Calculated properties

At the r2SCAN+rVV10 level, amorphous gallium-germanium-selenium (25 at.% Ga, 40 at.% Ge and 35 at.% Se) (remark: a learned potential made the glass; this method failed its lab check; its conductivities tend to be low) shows a Allen-Feldman thermal conductivity at 300 K of 0.294 W/(m K) and a thermal diffusivity at 300 K of 0.184 mm²/s.
At the r2SCAN+rVV10 level, amorphous C55Si33N12 at 2.682 g/cm³ (remark: a learned potential made the glass; this method failed its lab check; its conductivities tend to be low) shows a Allen-Feldman thermal conductivity at 300 K of 1.22 W/(m K) and a thermal diffusivity at 300 K of 0.607 mm²/s.